Ti2ZnO (No. 63), (001) slab, 4.1 Å film by DFT-LDA => electron work function 3.76 eV
TiSi2 (P3212), Ag substituting for Ti, 1 in 9 by GGA-PBEsol => electronic DOS in a window of about ±0.4 eV centered on the Fermi energy 0.380 states/eV per atom
Cs2AgIrCl6 (No. 225), (110) slab, 14.2 Å film by optB88-vdW => ionisation energy 5.48 eV
Hf3IrAu2Al3 (No. 189), (10-10) slab, 11.6 Å film by GGA-PBEsol => electronic DOS in a window of about ±0.2 eV centered on the Fermi energy 0.524 states/eV per atom